{"compound": "ThTlLiSe3", "space_group": "#63", "method": "DFT-HSE06", "calculated band gap [eV]": 2.8}
{"compound": "CaMnSb2", "space_group": "#129", "method": "PBEsol+SOC", "calculated band gap [eV]": 0.0}
{"compound": "CuCd2GaS4", "space_group": "#121", "system": "-1.5% uniaxial strain along [001], other dimensions held", "method": "DFT-HSE06", "calculated band gap [eV]": 2.0}
{"compound": "NaLiGeTeO6", "space_group": "#146", "system": "+1% biaxial strain in the (0001) plane", "method": "evGW0@r²SCAN", "calculated band gap [eV]": 6.3}
{"compound": "brownmillerite Sr2In2O5", "space_group": "Ima2", "system": "-0.8% biaxial strain in the (100) plane", "method": "DFT-HSE06", "calculated band gap [eV]": 2.3}
{"compound": "W6Cu7", "space_group": "R-3m", "system": "+3% uniaxial strain along [1-100]", "method": "DFT-HSE06", "calculated band gap [eV]": 0.0}
{"compound": "PdZn8", "space_group": "#139", "system": "on the lattice of PdAu8", "method": "SG4", "calculated band gap [eV]": 0.0}
{"compound": "SrHg3Ga", "space_group": "#107", "method": "DFT-HSE06", "calculated band gap [eV]": 0.0}
{"compound": "YRh2P2", "space_group": "#129", "system": "+2% uniaxial strain along [001]", "method": "TPSS", "calculated band gap [eV]": 0.0}
{"compound": "La6Sn3O2", "space_group": "I4/mmm", "method": "DFT-HSE06", "calculated band gap [eV]": 0.0}
{"compound": "caesium hexachlorotantalate", "space_group": "#216", "method": "RS-DDH", "calculated band gap [eV]": 6.0}
{"compound": "NaCu2VS4", "space_group": "P-42m", "method": "DFT-HSE06", "calculated band gap [eV]": 2.0}